First-principles data

crystal & system & theory & remark & energy penalty for interstitial occupancy by H relative to its most stable state there [eV] \\
\hline
H diffusion along the coincidence interface of Ru(0001) with O-terminated α-quartz SiO2(0001) & 13:4 surface unit cells, twist angle 13.9°, in-plane strain in SiO$_2$ of -0.9% and -0.9% & DFT-r2SCAN & this method missed its lab check; an idealized interface; metastable, as the host can rebuild around the defect; some host atoms leave their sites in the lowest form & 0.00 \\